DFT results

- In7Mo (space group Im-3m, #229): PET-OMat-S (machine-learned potential) (remark: not the ground state; doubtful: the cell and its end members may not have kept one structure) ΔH_mix from the Im-3m end members Mo and In 299.4 meV/atom
- Mn2SbPSe6 (space group R3, #146): GGA-PBEsol net magnetization 0.80 μ_B/atom
- pyrite-type OsS2, (001) face, 5.6 Å film: GGA-PBEsol IP 4.95 eV
- Sn2Ge3SiN8 (space group Cm, #8), neutral nitrogen vacancy (V_N) (site 6 of 6), 28-atom cell, from the pure elements: optB88-vdW (remark: doubtful: it includes the strain energy of another functional's geometry) E_f 1.90 eV
- MoW2S6, neutral sulfur antisite on the molybdenum site (S_Mo) in a sheet, 36-atom cell: PBE+rVV10L conduction band minimum below the vacuum level 4.81 eV
- SiSn (space group P3m1): DFT-LDA near-Fermi-level density of states (DOS, window half-width ≈ 0.4 eV) 0.166 states/eV per atom
- Mg2AgCuSb2 (space group R3m, #160), cadmium replacing copper (Cd_Cu), 1 in 4: GGA-PBE cell parameter a 4.599 Å, length of lattice vector c 22.48 Å, doped-site bond distance d_avg, averaged over the 8 nearest neighbours 2.940 Å, relative variation of the volume per atom 3.998 %
- LaMnSi2 (space group Cmcm, #63), (001) face, 6.0 Å film: GGA-PBEsol work function Φ 3.64 eV
- PbSiGe2 (space group P3m1), neutral Pb-on-Ge antisite (next to 3 Ge and 1 Si), 36-atom cell, from the pure elements: r2SCAN+SOC (remark: doubtful: it includes the strain energy of another functional's geometry) E_f 0.48 eV
- Ba2OS (space group R-3m), (11-20) surface, 4.1 Å film: PBE+D3(BJ) surface energy 0.63 J m⁻²
- MgZnSe2 (space group R3m, #160), (11-20) face, 6.1 Å film: GGA-PBEsol IP 5.82 eV
- wurtzite AlN, magnesium replacing aluminum (Mg_Al), 1 in 18: SCAN (remark: doubtful: it includes the strain energy of another functional's geometry) substitution energy E_sub 3.64 eV
- orthorhombic RhGe, neutral rhodium antisite on the germanium site (Rh_Ge), 32-atom cell, Ge-rich: GGA-PBEsol E_f 4.23 eV
- NbWCN (space group P3m1, #156), (11-20) face, 7.3 Å film: DFT-LDA (remark: doubtful: it includes the strain energy of another functional's geometry) surface energy 3.84 J m⁻²
- TiPBr, 2D sheet: HSE calculated max. energy gap near E_F 2.252 eV, calculated HOMO-LUMO gap 2.252 eV
- Ta2Si3C5 (space group I-4m2, #119): r²SCAN near-Fermi-level density of states (DOS, window half-width ≈ 0.4 eV) 0.391 states/eV per atom
- Ag6SnSb (space group Pmm2, #25), indium replacing tin (In_Sn), 1 in 4: GGA-PBE near-Fermi-level density of states (DOS, window half-width ≈ 0.4 eV) 0.278 states/eV per atom
- β-MoSi2, tin replacing molybdenum (Sn_Mo), 1 in 9: PET-MAD-S 1.6 (machine-learned potential) substitution energy E_sub 6.48 eV
- Ba3CaBi4S8F4, 2D sheet: GGA-PBE (remark: doubtful: the cell and its end members may not have kept one structure) mixing energy relative to isostructural CaBiS2F and BaBiS2F sheets 8.227 meV/atom
- SnSi3C4 (space group P-43m, #215), neutral silicon antisite on the carbon site (Si_C), 32-atom cell, from the pure elements: GGA-PBEsol E_f 2.87 eV
- Al4PAs3 (space group Amm2, #38): HSEsol calculated max. energy gap near E_F 1.913 eV, calculated HOMO-LUMO gap 1.913 eV
- PbGeO3 (space group R3c, #161), neutral germanium vacancy (V_Ge), 30-atom cell: GGA-PBE mean radial displacement of the defect's first coordination shell (positive outward) 0.220 Å, maximum host-atom displacement 0.654 Å
- SbNbCl4I4 (space group Imm2, #44): GGA-PBE calculated HOMO-LUMO gap 0.150 eV
- Sr2H3I (space group P-3m1, #164), neutral hydrogen vacancy (V_H) (12-fold site), 24-atom cell, from the pure elements: r2SCAN+D3(BJ) (remark: doubtful: it includes the strain energy of another functional's geometry) E_f 1.09 eV
- BaFeCoAs2 (space group I-4m2, #119), molybdenum replacing iron (Mo_Fe), 1 in 5: r2SCAN+rVV10 (remark: doubtful: it includes the strain energy of another functional's geometry) substitution energy E_sub -0.14 eV
- In2AlGaP2As2 (space group Fmm2, #42): GGA-PBEsol density 4.661 g/cm³, average nearest-neighbour interatomic distance 2.449 Å, cell parameter a 8.114 Å, b-axis lattice constant 8.165 Å, length of lattice vector c 11.57 Å, avg. distance from Ga to its 4 NNs 2.428 Å
- orthorhombic PtGe: GGA-PBE near-Fermi-level density of states (DOS, window half-width ≈ 0.2 eV) 0.254 states/eV per atom
- cubic GaN, neutral gallium vacancy (V_Ga), 32-atom cell: GGA-PBE mean radial displacement of the defect's first coordination shell (positive outward) 0.201 Å, maximum host-atom displacement 0.201 Å
- Cr3C2 (space group Pnma, #62), phosphorus replacing carbon (P_C) (7-fold site), 12.5% P: GGA-PBE cell parameter a 5.679 Å, b-axis lattice constant 2.778 Å, length of lattice vector c 11.61 Å, doped-site bond distance d_avg, averaged over the 7 nearest neighbours 2.277 Å, relative variation of the volume per atom 4.573 %
- fcc Ag, substitutional iron (Fe_Ag), 12.5% Fe: r²SCAN (remark: doubtful) near-Fermi-level density of states (DOS, window half-width ≈ 0.4 eV) 0.623 states/eV per atom, near-E_F spin polarization -54.61 %
- PtNiGe2 (space group Pmc21, #26): GGA-PBEsol cell parameter a 3.547 Å, b-axis lattice constant 5.966 Å, length of lattice vector c 5.533 Å, density 11.32 g/cm³, average nearest-neighbour interatomic distance 2.395 Å, smallest interatomic separation 2.378 Å
- rock-salt CsF (space group Fm-3m, #225), neutral fluorine interstitial (F_i), 32-atom cell: vdW-DF-cx total magnetization of the cell 0.997 Bohr magnetons, maximum local spin moment 0.256 Bohr magnetons